At the r2SCAN+rVV10 level, K<sub>2</sub>In<sub>2</sub>Te<sub>3</sub> (space group C2/m) shows a D<sub>calc</sub> of 4.40 g cm⁻³, a formation energy ΔE<sub>cp</sub> relative to the most competing phases of -21 meV per atom and a cohesive energy of the solid of 2.97 eV/atom. At the r²SCAN level, scheelite-type strontium molybdate(1 1 4) shows a surface formation energy of 0.63 J m-2. At the r²SCAN level, fluoborite (Mg<sub>3</sub>(BO<sub>3</sub>)F<sub>3</sub>) shows a D<sub>calc</sub> of 3.04 g cm⁻³, a formation energy ΔE<sub>cp</sub> relative to the most competing phases of -22 meV per atom and a cohesive energy of the solid of 5.59 eV/atom. Measurements on it find a density of 2.98 g/cm³ (fluoborite, natural mineral). At the r2SCAN+U level, Ca<sub>2</sub>NiTeO<sub>6</sub> (space group P2<sub>1</sub>/c) shows a D<sub>calc</sub> of 5.18 g cm⁻³ and a formation energy ΔE<sub>cp</sub> relative to the most competing phases of -15 meV per atom. According to r²SCAN, In<sub>3</sub>Se<sub>4</sub> (space group R-3m) has a phonon-limited resistivity at room temperature along the most conductive direction (r2SCAN, with any spin-orbit correction) of 70.63 μΩ-cm. According to r2SCAN0, of the electrons alone, at long wavelengths, K<sub>3</sub>Sc(BO<sub>3</sub>)<sub>2</sub> (space group P-3m1) has an optical anisotropy Δn of 0.107 and an index of refraction of 1.605. According to HSE06, LiVF<sub>3</sub> (space group R3c) has a calculated band gap E<sub>g</sub> of 3.77 eV. According to r²SCAN, CeTiGe<sub>3</sub> (space group P6<sub>3</sub>/mmc) has a calculated band gap E<sub>g</sub> of 0.00 eV.